Computed values

ZnTeCl (#11); r²SCAN+D3(BJ); ΔE_f: -0.74 eV/atom
Ba₆SnSiO₁₀ (#121); PBE (remark: doubtful: it includes the strain energy of another functional's geometry); ΔE_f: -2.51 eV/atom
HfZrN₂ (#164); r2SCAN; ΔE_f: -1.96 eV/atom
h-boron nitride; LDA (remark: doubtful: it includes the strain energy of another functional's geometry); ΔE_f: -1.73 eV/atom; vs experiment: formation enthalpy -59.97 kcal/mol (hexagonal, 298 K, fluorine combustion calorimetry)
CePdSn (#216); MACE-MPA-0 (machine-learned potential); ΔE_f: -0.82 eV/atom
Lu₂InGaSe₆ (#187); PBEsol; ΔE_f: -0.98 eV/atom
SiGe (#194); PW91; ΔE_f: 0.37 eV/atom
HfSi₃C₂Ge₂ (#38); PBEsol; ΔE_f: 0.18 eV/atom
LaInSTe (#160); MACE-MPA-0 (machine-learned potential); ΔE_f: -1.27 eV/atom
TaC (tantalum carbide) (#194), started as NiAs type; r²SCAN+rVV10; ΔE_f: -0.40 eV/atom; vs experiment: TaC (Fm-3m): formation enthalpy -144.1 kJ/mol (298 K)
TlSe-type thallium indium diselenide; r2SCAN; ΔE_f: -0.68 eV/atom
stishovite (silica); PBE; ΔE_f: -2.59 eV/atom; vs experiment: formation enthalpy -874.4 kJ/mol (stishovite, 298 K)
Na₂CuInP₂ (#115); PBE; ΔE_f: -0.27 eV/atom
HfGa (#187); PBEsol; ΔE_f: -0.35 eV/atom
VPtTe₄ (#10); LAK (remark: doubtful: it includes the strain energy of another functional's geometry); ΔE_f: -0.28 eV/atom
ScGaAlN₃ (#156); PBEsol; ΔE_f: -1.17 eV/atom